DFT results

- solid Fe(C18H26Si) (C18H26Si has SMILES CC1(C)C=C[C-]([Si](C)(C)[C-]2C=CC(C)(C)C=C2)C=C1), P21/c phase, molecular solid, 4 formula units in each primitive cell: rev-vdW-DF2 mean Fe-C bond length 2.069 Å, shortest intermolecular H-H contact 2.13 Å, shortest intermolecular C-H contact 2.75 Å, shortest intermolecular Si-H contact 3.35 Å
- initially bare cubic TaN(100) with 7.8 N per nm² removed and 3 F put in place of each, reaction N(surface) + 3 HF(g) → 3 F(surface) + NH3(g), simulation cell with a 0.77 nm² cross-section parallel to the surface: RPBE//r2SCAN+rVV10 (remark: not checked against measurements; a rebuilt layer, which a real surface needn't reach; r2SCAN+rVV10's magnetism here may be an artefact; the slab may be too thin; the starting surface has a lower form) mean reaction energy (from zero up to this coverage) -3.49 eV, mean reaction energy (from 5.2 per nm² up to this coverage) -3.15 eV
- amorphous 3:1:1 indium-gallium-zinc oxide, Zn atom (with a share of the trapped electrons; neighbours O at 1.98, 2.02 and 2.06 Å; nearest metal In at 2.55 Å; 1.66 Å from the defect) at an O vacancy holding one H (charge -1; as H on metal; the missing O was bonded to 2 In and 2 Zn; nearest metals Zn at 1.7 Å, In at 1.9 Å, Zn at 2.2 Å, In at 2.4 Å and Zn at 3.3 Å): HSE06 ΔSCF on r2SCAN geometries (remark: not checked against measurements; a learned potential made the glass; it may ionize in a larger cell; metals trap two of the electrons, and in HSE06 such forms are almost never as stable as charge +1; without the cell's charged background, about 0.2 eV higher per unit of positive charge) core-level Zn 2p binding-energy shift (relative to its element's mean in the defect-free film) -0.19 eV
- OH⁻-induced splitting of Sc(OH)F(H2O)-OSc(OH)2(H2O) (Sc2O3 model cluster) at its Sc–O bond under aqueous conditions, microsolvated by 3 additional H2O, c(etchant) = 1 mol/L, bond hydrolysis: ωB97M-V/C-PCM//B3LYP-D4 (remark: this method missed its lab check; the change with temperature is unreliable; the metal has fewer neighbors than in many solids, so may react far more easily than its film; the metal may hold too few waters; ωB97M-V's barriers on metals are below measured ones; forms with a further bridge, which can be much lower, were left out) log10 of the Eyring rate per bond in s⁻¹ (80 °C, 1 mol/L of etchant) 8.0
- silicon (100) (clean p(2×2) asymmetric-dimer starting surface, HCl uptake 5.1 nm⁻²), recoil ejection of H from the surface, 3.906 eV primary knock-on atom H, 0.81 Å deeper than the outermost atom, 1 H–Si bond to the slab, directed along the normal toward vacuum, 1.18 nm² cell, 0 K, one simulation: r2SCAN molecular dynamics gain in potential energy (at 2.05 fs) 0.92 eV, gain in potential energy (at 4.59 fs) 2.26 eV, gain in potential energy (at 8.18 fs) 3.03 eV, gain in potential energy (at 14.9 fs) 3.41 eV, gain in potential energy (at 49.8 fs) 3.63 eV, gain in potential energy (at 73.58 fs) 3.66 eV
- bare Al(111), Si atom (in Cl5Si2; bonded to 3 Cl and Si) of reacted Si2Cl6 (split into Cl5Si2 (on Al) and Cl (on Al)), coverage 0.91 per nm²: PBEsol ΔSCF on r2SCAN+rVV10 geometries (remark: not checked against measurements; other products may be lower; a charge-transfer final state, so the main line may lie higher) core-level Si 2p3/2 binding-energy shift (relative to Si bonded to 3 Cl and Si in gaseous Si2Cl6, after adding the adsorbate-free surface's work function) -2.71 eV
- the reaction BH3* → BH2* + H* on Mo(321) precovered with 3.0 (CH3)3CN per nm², 1.67 nm² cell: optB88-vdW//rev-vdW-DF2 (remark: the same calculation in rev-vdW-DF2 missed its lab check on clean surfaces' barriers; the layer rearranges into a lower form than its reference; the layer has a lower arrangement that the search missed; counts from the reactant's rearranged layer; the search may have missed a lower arrangement of the layer) activation barrier from the adsorbed reactant 0.03 eV, reverse activation barrier from the separately adsorbed products 0.74 eV
- Ru(0001), with a full layer of H in fcc hollows, surface Ru atom (bonded to 3 H and 9 Ru, and to Al of the adsorbate; level with the adsorbate-free surface's top heavy atom) beside intact adsorbed AlH3(NMe3), coverage 0.99 per nm²: r2SCAN on r2SCAN+rVV10 geometries Bader charge of Ru (ground state) -0.06 e, Bader charge of Ru (with the core hole, counting its charge) -0.33 e